Computed values

Calculations on monolayer NbOCl2 in the NbOI2 structure (at +2% strain along the halogen-bridged axis with the other axis held, in a form with the cell's two metals shifted opposite ways, on the polar form's lattice) with PBEsol (remark: not checked against measurements) yield a relative energy vs. the polar state of 6.69 meV per 8-atom cell.
Calculations on an NbOI2-type monolayer of NbOI2 (at +2% biaxial strain, in a form with the cell's two metals shifted opposite ways, on the polar form's lattice) with LDA (remark: not checked against measurements) yield a relative energy vs. the polar state of 2.50 meV per 8-atom cell.
Calculations on monolayer NbOBr2 in the NbOI2 structure (in a form with no polar shift, on its own relaxed lattice) with r²SCAN (remark: not checked against measurements) yield a relative energy vs. the polar state of 22.90 meV per 8-atom cell.